Simulation summary

BiIn$_{2}$Zn (R3m) was studied in r2SCAN+rVV10, where its occupation n_3d per Zn atom equals 10, its centroid of the occupied Zn 3d PDOS (E$_{F}$ = 0) equals -7.71 eV, its occupation n_5s per In atom equals 1.4, its centroid of the occupied In 5s PDOS (E$_{F}$ = 0) equals -5.10 eV, its occupation n_5p per In atom equals 2.0 and its occupation n_6s per Bi atom equals 1.7.
Within r2SCAN, Ca2Al3Ge (Pmm2) is found to have a calcium 3d density of states at the Fermi energy per eV per calcium atom of 0.43, an aluminum 3p density of states at the Fermi energy per eV per aluminum atom of 0.35, a germanium 4s density of states at the Fermi energy per eV per germanium atom of 0.031 and a germanium 4p density of states at the Fermi energy per eV per germanium atom of 0.17.
Al$_{5}$Cu$_{3}$Sc$_{2}$ (Cmc2$_{1}$) was studied in r2SCAN, where its mean Bader effective charge Q$_{B}$ of Sc equals 1.50 e, its mean Bader effective charge Q$_{B}$ of Cu equals -2.62 e and its mean Bader effective charge Q$_{B}$ of Al equals 0.97 e.
V$_{2}$Sc$_{2}$O$_{7}$ (Fd-3m) was studied in r2SCAN+U, where its magnetization equals 0.20 T.